{"formula": "Zn on Hf's site near the interface of amorphous HfO2 on amorphous InGa3Zn2O8", "case": "1.0 Å into the amorphous HfO2 from interface 1, at a site bonded to 5 O", "xc": "HSE06", "remark": "one site in one model; a metastable level; not converged with the cell's size; this method missed its lab check", "-1/-2 CTL referenced to the VBM of amorphous InGa₃Zn₂O₈ [eV]": 1.45, "E_C − E_t (-1/-2, a-InGa₃Zn₂O₈) [eV]": 1.41, "-1/-2 CTL referenced to the VBM of amorphous HfO₂ [eV]": 0.89, "E_C − E_t (-1/-2, a-HfO₂) [eV]": 4.66}
{"formula": "V_O complex with 2 N replacing 2 neighboring O, near the a-Al₂O₃/a-InGa₃Zn₂O₈ interface", "case": "0.3 Å deep in a-InGa₃Zn₂O₈, measured from interface 1", "xc": "r2SCAN", "remark": "one site in one model; involves a charge at which two N have bonded as N2 or its anion; includes a wider rearrangement of the stack; the same calculation in HSE06 missed its lab check", "+5/+3 CTL referenced to the VBM of amorphous InGa₃Zn₂O₈ [eV]": 1.11}